| Crystal | Case | Theory | Remark | Result |
|---|---|---|---|---|
| adsorbed CHCHCHCHCH on Mo(110) | - | RPBE//rev-vdW-DF2 | the same calculation in rev-vdW-DF2 missed its lab check | formation energy relative to CH4(g) and H2(g) 4.87 eV |
| fluorine interstitial defect in amorphous In-Ga-Zn oxide of metal composition In:Ga:Zn = 4:1:1 | fluoride bridging three In atoms when the charge is -1, In–F bonds 2.11 Å, 2.15 Å and 2.64 Å long, E_F at the conduction band bottom, F chemical potential taken from ½F2 | HISS | a learned potential made the glass; not checked against measurements; one site in one model | formation energy of the defect in the -1 charge state -3.62 eV |
| Ti(CH3NCH2)(N(CH3)2)3 adsorbed on Al-terminated γ-TiAl(110) | - | optB88-vdW//rev-vdW-DF2 | the same calculation in rev-vdW-DF2 missed its lab check | energy of formation from Ti(s), CH4(g), NH3(g) and H2(g) 4.02 eV |
| adsorbed CC(O)C(O)O on Cu(111) | - | RPBE//rev-vdW-DF2 | the same calculation in rev-vdW-DF2 missed its lab check | reaction energy to form it from the gases CH4, H2O and H2 8.67 eV |